We ran r2SCAN on FeB-type YNi (Pnma, orthorhombic) and found that its average on-site IFC (Y) is 87 N/m and its average on-site IFC (Ni) is 66 N/m. We ran r2SCAN on BaIr2O6 (R3) and found that its average on-site IFC (Ba) is 84 N/m, its average on-site IFC (Ir) is 625 N/m and its average on-site IFC (O) is 214 N/m.